Calculated properties

Na2IrNi in R3m | MACE-MPA-0 (machine-learned potential) (remark: doubtful: it includes the strain energy of another functional's geometry) | heat of formation: 0.34 eV/atom
In₂Zn₂Ag₂Se₃S₃ in No. 1 | MS2 (remark: doubtful: it includes the strain energy of another functional's geometry) | heat of formation: -0.48 eV/atom
Al₂LiSc₃ in No. 123 | vdW-DF3-opt1 | heat of formation: -0.29 eV/atom
Zn₂Pd₃CdMg₂ in No. 71 | mBEEF | heat of formation: -0.58 eV/atom
V₃TaN₄ in No. 35 | r²SCAN+D3(BJ) (remark: doubtful: it includes the strain energy of another functional's geometry) | heat of formation: -1.38 eV/atom
half-Heusler IrTiSb in No. 216 | PET-OMAD-S+D3(BJ) (machine-learned potential) | heat of formation: -0.77 eV/atom
Ti2Ru in P4/mmm | r²SCAN | heat of formation: -0.56 eV/atom
SnPdSb₂ in No. 65 | optB88-vdW | heat of formation: -0.15 eV/atom
KP₃ in No. 140 | LDA (remark: doubtful: it includes the strain energy of another functional's geometry) | heat of formation: 0.17 eV/atom
kesterite ZnAg₂GeSe₄ | PET-OMAD-S+D3(BJ) (machine-learned potential) | heat of formation: -0.22 eV/atom
Cd₂Li₂Na₂Se₃S in No. 5 | r²SCAN+D3(BJ) | heat of formation: -1.07 eV/atom
LiBO₂ (lithium metaborate) in No. 122 | SevenNet-0 (machine-learned potential) | heat of formation: -2.42 eV/atom; vs experiment: LiBO2 (P21/c): formation enthalpy = -1019.2 kJ/mol, or -2.6409 eV/atom (298.15 K)
ZnMnSe₂ in No. 115 | HSE (remark: not the ground state; doubtful: it includes the strain energy of another functional's geometry) | heat of formation: -0.79 eV/atom
NiRe₂O₈ (nickel perrhenate) in No. 164 | SCAN+rVV10 | heat of formation: -1.62 eV/atom
Sr2Au3Ga in Pmm2 | LDA | heat of formation: -0.72 eV/atom
NaHTe in P21/m | r²SCAN+D3(BJ) | heat of formation: -0.50 eV/atom